Simulation summary

| formula | symmetry | system | functional | remark | isotropic HFCC of magnesium-25 [MHz] | anisotropic ²⁵Mg hyperfine coupling constant b (A∥ = a + 2b) [MHz] |
|---|---|---|---|---|---|---|
| B1 magnesium oxide | - | boron–sodium complex (BMg–NaMg), charge +1, spin 1/2, about C1 symmetry, nucleus: Mg with 6 O at 2.02 to 2.15 Å, 2.02 Å from the atom with the most spin | PBEsol on HSE06 geometries | the isotropic part lacks core polarization | 2.50 | -0.19 |
| cubic boron nitride | - | magnesium–hydrogen complex (Mg_B–H_i), charge -1, spin 1/2, about C3v symmetry, nucleus: Mg with 1 H at 1.67 Å and 4 N at 1.80 to 1.85 Å, part of the defect, 1.67 Å from the atom with the most spin | r2SCAN on HSE06 geometries | this charge is never the stable one; the isotropic part lacks core polarization | 1.84 | -1.55 |
| C | Fd-3m | B on C's site next to Mg on C's site, charge 0, spin 1/2, about Cs symmetry, nucleus: Mg with 11 C at 1.87 to 2.59 Å and 1 B at 1.88 Å, part of the defect, 1.92 Å from the atom with the most spin | r2SCAN on HSE06 geometries | the isotropic part lacks core polarization | 12.5 | -5.43 |
| α-Al2O3 | R-3c | Mg on Al's site next to Zn on Al's site, charge -1, spin 1/2, about C1 symmetry, nucleus: Mg with 6 O at 1.93 to 2.09 Å, part of the defect, 1.98 Å from the atom with the most spin | r2SCAN on HSE06 geometries | HSE06, which gave the structure, may spread the hole too far; the isotropic part lacks core polarization | 1.81 | -0.30 |
| beta-gallium(III) oxide | - | magnesium–zinc complex (MgGa–ZnGa), charge -1, spin 1/2, on the Ga site with 4 O at a mean 1.84 Å and the Ga site with 6 O at a mean 2.00 Å, about C1 symmetry, nucleus: Mg with 6 O at 2.01 to 2.14 Å, part of the defect, 2.07 Å from the atom with the most spin | DD-PBE0 on HSE06 geometries | the isotropic part lacks core polarization | 2.17 | -0.28 |